Simulation summary

* Li2Mg3Si2 in R3m: r²SCAN+rVV10 crystal elongation from the Wulff construction 1
* Mn31NbN32 in I4/mmm, #139: DFT-r2SCAN magnetic moment per atom 0.06 Bohr magnetons per atom
* ordered Mg0.5Zn0.5O in I-42d, #122: r²SCAN+rVV10 magnetic moment per atom 0.00 Bohr magnetons per atom
* ZnAl2GeN4 in Pmn2_1, #31: DFT-HSE06 computed band gap 4.42 eV
* (112) Fe3Pt4Al surface in Pmmm, #47: DFT-r2SCAN surface energy 1.64 J m-2
* ScSe2S in Cmcm: r²SCAN+rVV10 bulk elastic modulus 62 GPa
* stannite-type CuZn2InSe4: an optimally tuned hybrid with spin-orbit coupling computed band gap 1.78 eV
* (001) Ta2NiAs surface in P2_1/m, #11, ISPIN = 1: DFT-r2SCAN vacuum work function 3.52 eV
* (103) In2AsTe3 surface in Immm, #71: RPBE vacuum work function 4.21 eV
* (211) Ag8Se surface in I4/mmm, #139: r²SCAN+rVV10 vacuum work function 4.54 eV
* TiBe16Si15As32 in I-4, #82: HSEsol magnetic moment per atom 0.00 Bohr magnetons per atom
* AgIrS2 in P2_1/m, #11, neutral missing S atom (v_S): DFT-r2SCAN net magnetic moment of the vacancy supercell relative to the pristine supercell 0.00 μB
* (10-17) Sr3In4O9 surface in R32, #155: DFT-r2SCAN surface energy 1.04 J m-2
* ScInTe3 in R3m, #160: HSE06+D3 E_form -0.89 eV atom⁻¹
* Pd3Cu2 in P4/mmm, #123: DFT-r2SCAN (remark: the magnetic order is undecided) magnetic moment per atom 0.03 Bohr magnetons per atom
* La2Ru3Ga9 in Cmcm, #63: DFT-r2SCAN minimum swap energy ΔE_swap over pairs of unlike atoms 1.20 eV
* V2CrRe in Fm-3m, #225: DFT-r2SCAN magnetic moment per atom 0.14 Bohr magnetons per atom
* minium (Pb3O4): DFT-HSE06 E_form -0.96 eV atom⁻¹ [expt.: formation enthalpy = -171.7 kcal/mol (red lead, 298 K)]
* antiperovskite Sr3PbO in Pm-3m: DFT-HSE06 computed smallest direct band-gap energy Eg,dir 0.15 eV
* K2NiO2 in I4/mmm, #139: r²SCAN+U E_form -1.29 eV atom⁻¹
* (0001) Nb4SiC3 MAX phase surface, slab: large: DFT-r2SCAN r²SCAN ΔE_ads(F) -1.989 eV
* Mg2Ga2Se5 in P-3m1, neutral Ga vacancy: r²SCAN+rVV10 net magnetic moment of the vacancy supercell relative to the pristine supercell 1 μB
* HfTa3B4 in Pmm2: DFT-r2SCAN calculated density 13.69 g/cm3, decomposition energy (negative if stable) 1 meV/atom, E_coh 7.74 eV atom⁻¹, density of states at the Fermi level 0.21 per eV per atom
* PbAc2I2 in R-3m: r²SCAN+rVV10 magnetic moment per atom 0.00 Bohr magnetons per atom
* MnZrO3 in R-3, (0001) surface: DFT-r2SCAN surface energy 0.74 J m-2
* LiSmW2O8 in P-1, (100) surface: DFT-r2SCAN surface energy 0.52 J m-2
* (001) Fe5Pt3 surface in P4/mmm, #123: DFT-r2SCAN surface energy 2.29 J m-2
* MgTi3N4 in Pm-3m, #221: DFT-r2SCAN E_form -1.76 eV atom⁻¹
* Bi3InO7 in C222_1, #20: a fit to the RPA's screening (on r²SCAN's bands) inverse screening length 1.24 Å⁻¹
* Mg5CdS6 in P31m: DFT-r2SCAN electron density-of-states effective mass 0.29 m₀, DOS effective mass md* for holes 3.07 m₀, minimum interband spacing to the next-higher band over near-edge electron states 1.33 eV, electron effective mass in the lightest direction 0.29 m₀, largest principal value of the conduction-band effective mass tensor 0.29 m₀, energy separation between the CBM and the opposite-spin conduction band edge 0.00 eV
* MnAl3 in P-1, #2: DFT-r2SCAN calculated density 3.69 g/cm3, decomposition energy (negative if stable) 101 meV/atom, density of states at the Fermi level 0.32 per eV per atom [expt.: MnAl3 (phase not stated): density = 3.896 g/cm³ (X-ray)]
* La32N31Se in Pm-3m, #221: DFT-r2SCAN E_form -1.54 eV atom⁻¹